Within r2SCAN+U+rVV10, MoLiF7 (P213, No. 198) is found to have a density of 3.48 g/cc and a ΔE vs. competing phases of 34 meV atom⁻¹.